{"compound": "B2 RuAl", "space_group": "Pm-3m", "method": "RPBE", "electronic density of states near the Fermi level (within about 0.2 eV) [states/eV per atom]": 0.807, "average electron speed at the Fermi level [10⁵ m/s]": 5.474}
{"compound": "ordered NiGe0.5Si0.5(0 1 0)", "space_group": "No. 26", "system": "11.5 Å film", "method": "PBE", "electronic density of states near the Fermi level (within about 0.2 eV) [states/eV per atom]": 0.515}
{"compound": "KNi2S2", "space_group": "No. 139", "method": "r2SCAN", "electronic density of states near the Fermi level (within about 0.2 eV) [states/eV per atom]": 0.815, "spin polarization near E_F [%]": -36.80, "largest local spin magnetic moment μ_spin [Bohr magnetons]": 0.856}
{"compound": "Ti2CN", "space_group": "No. 123", "method": "PBEsol", "electronic density of states near the Fermi level (within about 0.2 eV) [states/eV per atom]": 0.308, "average electron speed at the Fermi level [10⁵ m/s]": 6.089}
{"compound": "alpha-WB", "space_group": "I41/amd", "system": "(110) surface, 6.7 Å film", "method": "PBE", "electronic density of states near the Fermi level (within about 0.2 eV) [states/eV per atom]": 0.482}
{"compound": "TiNbAlC", "space_group": "P-3m1", "method": "PBE", "electronic density of states near the Fermi level (within about 0.2 eV) [states/eV per atom]": 0.299}
{"compound": "ordered Zr0.5Ti0.5Si(0 1 0)", "space_group": "No. 31", "system": "6.7 Å film", "method": "PBEsol", "electronic density of states near the Fermi level (within about 0.2 eV) [states/eV per atom]": 0.557}
{"compound": "B2 TiRu", "space_group": "Pm-3m", "method": "vdW-DF-cx", "electronic density of states near the Fermi level (within about 0.2 eV) [states/eV per atom]": 0.266, "average electron speed at the Fermi level [10⁵ m/s]": 6.690}
{"compound": "AgInSn", "space_group": "No. 156", "method": "LDA", "remark": "doubtful", "electronic density of states near the Fermi level (within about 0.2 eV) [states/eV per atom]": 0.357}
{"compound": "D03 Fe3Ga(1 1 0)", "system": "6.0 Å film", "method": "PBEsol", "electronic density of states near the Fermi level (within about 0.2 eV) [states/eV per atom]": 0.922, "spin polarization near E_F [%]": -47.90, "largest local spin magnetic moment μ_spin [Bohr magnetons]": 2.416}
{"compound": "GaCCl", "space_group": "P-3m1", "system": "sheet, 2 layers", "method": "rev-vdW-DF2", "electronic density of states near the Fermi level (within about 0.2 eV) [states/eV per atom]": 0.123}
{"compound": "HfZrNbS6", "space_group": "No. 8", "system": "free-standing 2D crystal, 1 layer", "method": "PBE+D3(BJ)", "electronic density of states near the Fermi level (within about 0.2 eV) [states/eV per atom]": 0.351}
{"compound": "AgCu2Sn(1 0 0)", "space_group": "No. 31", "system": "6.7 Å film", "method": "PBE", "electronic density of states near the Fermi level (within about 0.2 eV) [states/eV per atom]": 0.365}
{"compound": "AlNbN2(11-20)", "space_group": "No. 166", "system": "4.3 Å film", "method": "PBEsol", "electronic density of states near the Fermi level (within about 0.2 eV) [states/eV per atom]": 0.360}
{"compound": "W(1 1 0)", "space_group": "No. 229", "system": "8.9 Å film", "method": "PBE", "electronic density of states near the Fermi level (within about 0.2 eV) [states/eV per atom]": 0.730}
{"compound": "ZnSiAsSb", "space_group": "No. 160", "method": "PBE", "electronic density of states near the Fermi level (within about 0.2 eV) [states/eV per atom]": 0.050}